Computed values

When HoAgTe2 in P-42_1m, no. 113 is calculated with r²SCAN+rVV10, the electron effective mass in the ab plane is 0.78 m0 and the electron mass parallel to the c-axis is 0.27 m0.
When C13H17FO3S in P21 is calculated with r²SCAN+rVV10, the electron effective mass along the b axis is 1.8 m0 and the electron effective mass along a is 46 m0.
When LiNb(PO4)2 in C2/m is calculated with r2SCAN, the electron effective mass along the b axis is 0.74 m0 and the electron effective mass along a is 2.9 m0.
When CsCuC2 in P4_2/mmc, no. 131 is calculated with r2SCAN, the electron effective mass in the ab plane is 0.47 m0 and the electron mass parallel to the c-axis is 0.49 m0.
When Cu2BeBr4 in I-42m is calculated with r2SCAN, the electron effective mass in the ab plane is 0.29 m0 and the electron mass parallel to the c-axis is 0.30 m0.
When Tl2FeVF6 in I4/mmm, no. 139 is calculated with r²SCAN+U, the electron effective mass in the ab plane is 0.51 m0 and the electron mass parallel to the c-axis is 0.41 m0.
When LaVO4 in P4/nbm, no. 125 is calculated with r2SCAN, the electron effective mass in the ab plane is 1.6 m0 and the electron mass parallel to the c-axis is 1.1 m0.
When CsErSnI6 in P312 is calculated with r²SCAN+rVV10, the electron effective mass in the ab plane is 1.5 m0 and the electron mass parallel to the c-axis is 4.5 m0.
When BaBeUN3 in P2_1/m, no. 11 is calculated with r2SCAN, the electron effective mass along the b axis is 0.64 m0, the effective electron mass at 5° to the a* axis is 0.85 m0 and the electron m* at 5° relative to the c axis is 1.0 m0.
When Ba2Cu2S3 in C2/m, no. 12 is calculated with r²SCAN+rVV10, the electron effective mass in a direction tilted 18 degrees from the perpendicular to the ab plane is 0.37 m0, the electron effective mass along the b axis is 0.42 m0 and the electron effective mass me* at 18° from a is 0.58 m0.
We ran r2SCAN on Rb4H4Te2O10·10H2O in P-1, no. 2 and found that its electron effective mass along a is 0.65 m0, its electron effective mass along a direction 13° from [011] is 1.0 m0 and its electron effective mass along a direction 14° from [01−1] is 1.1 m0.
When AuRu(SO4)2 in P-1 is calculated with r2SCAN, the electron effective mass along a direction 25° from [101] is 23 m0.
When IrP3O9 in P-1, no. 2 is calculated with r2SCAN, the electron effective mass along a direction 15° from [111] is 2.1 m0, the electron effective mass me* at 18° from a is 3.5 m0 and the electron effective mass at 19° from the b axis is 5.9 m0.
We ran r²SCAN+rVV10 on KAgOsBr6 in P312, no. 149 and found that its electron effective mass in the ab plane is 1.3 m0.
When MnCrGeO6 in P4_2nm, no. 102 is calculated with r²SCAN+U, the electron effective mass in the ab plane is 15 m0.
We ran r²SCAN+rVV10 on Cs2GeI2Cl4 in I4/mmm, no. 139 and found that its electron effective mass in the ab plane is 0.59 m0 and its electron mass parallel to the c-axis is 0.29 m0.
When PbB5O7F3 in Cmc2_1, no. 36 is calculated with r2SCAN, the electron effective mass along the b axis is 1.5 m0, the electron mass parallel to the c-axis is 4.5 m0 and the electron effective mass along a is 27 m0.
We ran r²SCAN+U on Ac2NiOsO8 in P-1, no. 2 and found that its electron effective mass me* at 5° from a is 0.77 m0, its electron effective mass along a direction 10° from [01−1] is 2.9 m0 and its electron effective mass at 24° from the b axis is 5.3 m0.
We ran r²SCAN+rVV10 on MnAs2Te4 in C2/m and found that its electron effective mass along the b axis is 0.18 m0, its electron effective mass me* at 10° from a is 0.33 m0 and its electron effective mass in a direction tilted 10 degrees from the perpendicular to the ab plane is 1.0 m0.
When Hg3BeS4 in I-42m, no. 121 is calculated with r2SCAN, the electron effective mass in the ab plane is 0.11 m0 and the electron mass parallel to the c-axis is 0.14 m0.
We ran r2SCAN on BaCl2F8 in I-4, no. 82 and found that its electron effective mass in the ab plane is 6.4 m0 and its electron mass parallel to the c-axis is 8.9 m0.
When CdPt(PO4)2 in C2/m, no. 12 is calculated with r2SCAN, the electron effective mass along the b axis is 0.78 m0, the electron effective mass in a direction tilted 2 degrees from the perpendicular to the ab plane is 8.4 m0 and the electron effective mass me* at 2° from a is 32 m0.
We ran r²SCAN+rVV10 on Rb2La2NpS6 in C2/m and found that its electron effective mass along the b axis is 3.1 m0 and its electron effective mass along a is 3.9 m0.
We ran r²SCAN+rVV10 on Ba5SiO4Br6 in C2/c and found that its electron effective mass along a direction 4° from [10−1] is 0.47 m0, its electron effective mass along a direction 9° from [101] is 0.70 m0 and its electron effective mass along the b axis is 0.75 m0.
We ran r2SCAN on Pm3MgAlS7 in P6_3, no. 173 and found that its electron effective mass in the ab plane is 3.1 m0 and its electron mass parallel to the c-axis is 0.98 m0.
We ran r²SCAN+rVV10 on CsRbZnBr4 in P21/m and found that its electron effective mass along the b axis is 0.36 m0, its electron m* at 17° relative to the c axis is 0.37 m0 and its effective electron mass at 17° to the a* axis is 0.43 m0.
We ran r2SCAN on Na3Ca2BiO6 in Fddd, no. 70 and found that its electron effective mass along a is 0.52 m0, its electron mass parallel to the c-axis is 0.54 m0 and its electron effective mass along the b axis is 0.59 m0.
When CsIClF in R3m, no. 160 is calculated with r²SCAN+rVV10, the electron effective mass in the ab plane is 2.4 m0 and the electron mass parallel to the c-axis is 0.65 m0.
We ran r²SCAN+rVV10 on K2MgNp2S6 in C2/m, no. 12 and found that its electron effective mass along a is 2.6 m0.
When YTh3O8 in C2/m, no. 12 is calculated with r2SCAN, the electron effective mass along a is 1.5 m0 and the electron effective mass along the b axis is 3.7 m0.
When Ta2O5 in Pmmn, no. 59 is calculated with r2SCAN, the electron mass parallel to the c-axis is 0.30 m0, the electron effective mass along a is 0.40 m0 and the electron effective mass along the b axis is 8.6 m0.
We ran r2SCAN on LiAl(SO4)2 in C2/m and found that its electron effective mass along the b axis is 0.44 m0, its electron effective mass along a direction 16° from [10−1] is 0.64 m0 and its electron effective mass in a direction tilted 23 degrees from the perpendicular to the ab plane is 0.79 m0.